DFT results

We ran r2SCAN on AlZn$_{3}$Pt$_{4}$Sr$_{2}$ (#115) and found that its ΔE$_{f}$ is -0.8 eV atom⁻¹.
When RuZr$_{5}$ (#123) is calculated with optB86b-vdW, the density of states N(E) averaged over approximately E$_{F}$ ± 0.4 eV is 1.156 states/eV per atom.
When the Cu$_{5}$Co$_{2}$ (100) surface (#71) (film thickness 4.9 Å) is calculated with LDA, the theoretical VBM–CBM gap is 0.0 eV.
When a gallium-for-tantalum substitution in WC-type TaN (1 out of 18) is calculated with SG4 (remark: doubtful: it includes the strain energy of another functional's geometry), the energy of substitution is 4.2 eV.
When a (100) surface slab of Au$_{3}$Pd$_{8}$ (~8 Å thick ({510} of the parent cubic lattice), outermost Pd replaced by Pt) is calculated with HSEsol, the density of states N(E) averaged over approximately E$_{F}$ ± 0.2 eV is 0.642 states/eV per atom.
When a silicon-for-arsenic substitution in Na$_{3}$AsSe$_{3}$ (#161) (1 out of 4) is calculated with r2SCAN, the a-axis lattice constant is 11.87 Å, the c-axis length is 8.650 Å, the average distance from the impurity site to the 3 nearest atoms is 2.280 Å and the ΔV/V (per-atom volumes) is 0.486 %.
We ran r2SCAN on L12 Cu$_{3}$Pd (#221) and found that its density of states N(E) averaged over approximately E$_{F}$ ± 0.4 eV is 0.351 states/eV per atom.
We ran rev-vdW-DF2 on the GaIn$_{2}$As$_{3}$ (100) surface (#36) (film thickness 8.2 Å) (remark: doubtful: it includes the strain energy of another functional's geometry) and found that its surface energy is 0.5 J/m2.
When Nb$_{2}$TaHfC$_{4}$ (#160) is calculated with r2SCAN+SOC, the theoretical VBM–CBM gap is 0.0 eV.
We ran PBEsol on an arsenic-for-silicon substitution in A15 Nb$_{3}$Si (#223) (1 out of 8) and found that its density of states N(E) averaged over approximately E$_{F}$ ± 0.4 eV is 1.038 states/eV per atom.
We ran SG4 on a (10-10) film of Y6GaAs2 (about 14 Å thick (on the ordered crystal's own axes), with Sc for the outermost Y) and found that its E$_{vac}$ − E$_{F}$ is 2.9 eV.
We ran PBEsol on the ordered InTe$_{0.5}$Se$_{0.5}$ (11-20) surface (#166) (film thickness 4.2 Å) and found that its density of states N(E) averaged over approximately E$_{F}$ ± 0.2 eV is 0.470 states/eV per atom.
When the Au$_{2}$RhNb$_{2}$ (110) surface (#71) (film thickness 9.3 Å) is calculated with r2SCAN+SOC, the theoretical VBM–CBM gap is 0.0 eV.
We ran r2SCAN on a neutral silicon-site vacancy (5-fold site) in ordered LaPt$_{2}$Ge$_{0.5}$Si$_{1.5}$ (#115) (30-site supercell) and found that its average outward movement of the atoms coordinating the defect site is 0.210 Å and its maximum host-atom displacement is 0.218 Å.
When ordered HgS$_{0.75}$Se$_{0.25}$ (#31) is calculated with Stillinger-Weber (force field), the VRH shear modulus G is 22.73 GPa, the Young's modulus (Voigt–Reuss–Hill average) is 60.96 GPa, the Poisson's ratio ν$_{H}$ in the Hill approximation is 0.341, the longitudinal sound velocity v$_{l}$ (polycrystalline) is 3.462 km/s, the S-wave velocity of the polycrystalline material is 1.702 km/s and the Debye temperature (elastic) is 192.4 K.
When Co$_{5}$Ru$_{3}$ (#25) is calculated with PBEsol, the volume is 12 Å³/atom.
We ran r2SCAN on the IrMoTaTi (110) surface (#216) (film thickness 4.4 Å) and found that its theoretical VBM–CBM gap is 0.0 eV.
We ran OFR2 on Ga$_{2}$Mo$_{2}$C (#194) (remark: doubtful: it includes the strain energy of another functional's geometry) and found that its ΔE$_{f}$ is -0.2 eV atom⁻¹.
When a neutral gallium-on-tantalum antisite in TaGaO$_{4}$ (#30) (pure-element reservoirs, 24-atom supercell) is calculated with MACE-MPA-0 (machine-learned potential), the formation enthalpy is 7.5 eV.
When a sulfur-for-iodine substitution (site 2 of 3) in SnI$_{2}$ (#12) (1 out of 18) is calculated with optPBE-vdW (remark: doubtful), the total spin moment m$_{s}$ of the cell is 0.043 μB and the maximum site-projected spin moment is 0.004 μB.
When InYSe$_{3}$ (#160) is calculated with mTASK, the electron effective mass is 0.25 m0.
When the Mo$_{5}$Ta$_{3}$ (100) surface (#107) (film thickness 4.5 Å) is calculated with PBEsol, the surface energy is 3.0 J/m2.
We ran PBEsol on the (11-20) surface of CoPtNiSi3 (R3m) (5.6 Å film) (remark: doubtful: the cells may differ in a second way, such as a distortion that only some of them made, so their differences needn't come from the stated change) and found that its surface energy is 1.8 J/m2.
We ran HSE06 on Pb substituting for Zn (6-fold site) in Zn2Mo3O8 (P63mc) (1 in 4) (remark: doubtful: this method may have relaxed the cell to another structure than the given one) and found that its energy of substitution is 0.9 eV.